First-principles data

crystal & space group & functional & result \\
\hline
La$_2$Pt$_2$Te & P4/mbm, no. 127 & r2SCAN+rVV10 & La-site V$_{zz}$ 7.78 ×10²¹ V/m²; EFG asymmetry parameter η at the La site 0.18; modulus of the lanthanum nuclear quadrupole coupling e²Qq/h 38.8 MHz; highest nuclear quadrupole resonance frequency of lanthanum 8.28 MHz; Te-site V$_{zz}$ -34.8 ×10²¹ V/m²; EFG asymmetry parameter η at the Te site 0.00 \\
C$_5$H$_6$O$_3$ & P2$_1$/c, no. 14 & r2SCAN+rVV10 & E$_{hull}$ 239 meV atom⁻¹; crystal binding energy relative to isolated atoms 4.81 eV/atom; density ρ 1.51 g/cc \\
GdNiC$_2$ & Amm2, no. 38 & r2SCAN & C44 135 GPa; C55 92.8 GPa; C66 83.0 GPa \\
Hf$_2$In & I4/mmm, no. 139 & r2SCAN & bulk modulus B 115 GPa \\